{"formula": "α-cristobalite SiO2(101) with a single-silanol density of 4.9 nm⁻²", "case": "band of the Si-O stretch of OH bonded to Hf and Si (mixed with the motion of the slab's own bonds; one mode per cell) at the reacting site after the step B-O-H* + Hf(NMe2)4 → B-O-Hf(NMe2)3* + HNMe2 (earlier: BCl3 binds at O-H and loses Cl as HCl, then H2O replaces the grafted group's Cl with OH, releasing HCl (twice)), 1.6 nm² cell", "xc": "r2SCAN+rVV10", "remark": "not checked against measurements; the product may have lower forms", "integrated IR absorption intensity per cell, polarised along the surface normal [km/mol]": 150}
{"formula": "Si(111), with one OH on each top Si atom", "case": "band of the umbrella of CH3 bonded to Si (3 modes per cell) at the reacting site after the step O-H* + SiMe3(NMe2) → O-SiMe3* + HNMe2, 1.2 nm² cell", "xc": "r2SCAN+rVV10", "remark": "not checked against measurements; an idealized termination; the product may have lower forms", "integrated IR absorption intensity per cell, polarised along the surface normal [km/mol]": 23}